Computed values

Formula  System  Method  d(N–Ga) for the bond to the surface before the kick [Å]  Mean nitrogen-hydrogen bond length within the group before the kick [Å]  Summed Bader atomic charges of the moiety before the momentum kick [e]  Bader effective charge of the struck nitrogen atom before momentum transfer [e]  Mean Bader charge ⟨q_Ga⟩ of its bonding partners before the recoil [e]
GaN(0001), with NH2 on three in four of the top Ga atoms and NH3 on the rest  recoil ejection of NH3 from the surface, kick along the outward normal to the group NH3 as a whole, which has 1 N-Ga bond to the surface and whose N lies 0.55 Å below the highest atom, 1.05 nm² cell at 0 K  r²SCAN  2.00  1.04  0.09  -1.42  1.62